Calculated properties

We ran PET-OMAD-S (machine-learned potential) on Sr2NbTiO6 [P4/mmm] (+3% biaxial strain in the (001) plane) and found that its atomic volume is 13 A^3/atom.
When ScTlS2 [P63/mmc] (+2% biaxial strain in the (10-10) plane) is calculated with DFT (LDA), the elastic strain energy is 6.359 meV atom⁻¹ and the half-trace of the in-plane stress tensor (compression negative) is 2.395 GPa.
We ran DFT (PBE) on Ba2YTaO6 (barium yttrium tantalate) [Fm-3m] and found that its one-third of the trace of the high-frequency dielectric tensor is 4.607, its polarization-averaged long-wavelength refractive index is 2.146 and its signed birefringence (nε − nω) is 0.000.
We ran DFT (PBE) on VFeNiB [I-4] and found that its ΔEf is -0.3 eV/atom.
When GeSiN2O [P21] (+1.5% biaxial strain in the (100) plane) is calculated with DFT (r2SCAN), the atomic volume is 13 A^3/atom.
When TaWC2 [P4/mmm] (-1.2% biaxial strain in the (001) plane) is calculated with DFT (PBE) (remark: doubtful), the elastic strain energy is 8.899 meV atom⁻¹.
We ran BLYP on Sc3AlN4 [P4/mmm] (+2.4% uniaxial strain along [110]) and found that its lowest zone-center optical phonon frequency (negative if imaginary) is -228.7 cm⁻¹.
When Zn2GeSiN4 [Pc] (+1.2% uniaxial strain along [001]) is calculated with DFT (PBEsol), the elastic strain energy is 1.335 meV atom⁻¹ and the uniaxial stress σ (positive in tension) is 3.433 GPa.